First-principles data

Ga3InAsSb3 in Pm; r2SCAN; average distance d_avg from Ga to the 4 nearest atoms: 2.631 Å
Ga2AlInAs2Sb2 in Pm; r2SCAN; average distance d_avg from Ga to the 4 nearest atoms: 2.576 Å; average distance d_avg from Al to the 4 nearest atoms: 2.568 Å
GaInLi2S3Se in P1; r2SCAN; average distance d_avg from Ga to the 4 nearest atoms: 2.318 Å
Ga2Ag2SSe3 in C2; r2SCAN; average distance d_avg from Ga to the 4 nearest atoms: 2.388 Å
Ga2AlPTe3 in Cm; r2SCAN; average distance d_avg from Ga to the 4 nearest atoms: 2.576 Å
GaAlCu2I8 in C2; HSE06; average distance d_avg from Ga to the 4 nearest atoms: 2.575 Å; average distance d_avg from Al to the 4 nearest atoms: 2.556 Å
GaInSe3 in Cc; r2SCAN; average distance d_avg from Ga to the 4 nearest atoms: 2.436 Å
GaBP2 in Cm; r2SCAN; average distance d_avg from Ga to the 4 nearest atoms: 2.330 Å; average distance d_avg from B to the 4 nearest atoms: 2.015 Å
AlGaIn2SbP3 in Pm; r2SCAN; average distance d_avg from Ga to the 4 nearest atoms: 2.471 Å; average distance d_avg from In to the 4 nearest atoms: 2.623 Å
GaAl3N2PAs in Cm; r2SCAN; average distance d_avg from Ga to the 4 nearest atoms: 2.213 Å; average distance d_avg from Al to the 4 nearest atoms: 2.152 Å
Ga3InTeSeS2 in Cm; r2SCAN+D3(BJ); average distance d_avg from Ga to the 4 nearest atoms: 2.475 Å; average distance d_avg from In to the 4 nearest atoms: 2.588 Å
In2GaBP3Sb in Amm2; HSE06; average distance d_avg from Ga to the 4 nearest atoms: 2.424 Å
Al3GaO4 in C2; r2SCAN; average distance d_avg from Ga to the 4 nearest atoms: 2.062 Å; average distance d_avg from Al to the 4 nearest atoms: 1.907 Å
GaAlSrPo4 in I222; r2SCAN; average distance d_avg from Ga to the 4 nearest atoms: 2.747 Å
Ga5Al3C2O8 in P1; r2SCAN; average distance d_avg from Ga to the 4 nearest atoms: 1.908 Å
GaInSTe in Pm; PBEsol; average distance d_avg from Ga to the 4 nearest atoms: 2.537 Å
InGa3AlP5 in Cm; r2SCAN; average distance d_avg from Ga to the 4 nearest atoms: 2.372 Å; average distance d_avg from In to the 4 nearest atoms: 2.524 Å
GaAl4InN6 in Cm; r2SCAN; average distance d_avg from Ga to the 4 nearest atoms: 1.975 Å; average distance d_avg from Al to the 4 nearest atoms: 1.893 Å
Ca3Al2GaSi2TaO14 in C2; HSE06; average distance d_avg from Ga to the 4 nearest atoms: 1.843 Å; average distance d_avg from Al to the 4 nearest atoms: 1.770 Å